compound & space group & case & method & remark & result \\
\hline
Bi$_{2}$(SeO$_{4}$)(TeO$_{3}$)$_{2}$ & C2/c, monoclinic & - & r2SCAN & without LO-TO splitting & maximum zone-center phonon frequency (no LO-TO splitting) 865 1/cm \\
Ba$_{2}$Nb$_{2}$O$_{7}$ & C2/m, monoclinic & n-type conduction & r2SCAN+SOC & - & thermopower S with 1e+18 carriers/cm³ at 900 K -742 μV K⁻¹; thermopower S with 1e+19 carriers/cm³ at 900 K -544 μV K⁻¹; thermopower S with 1e+20 carriers/cm³ at 900 K -348 μV K⁻¹; thermopower S with 1e+21 carriers/cm³ at 900 K -168 μV K⁻¹ \\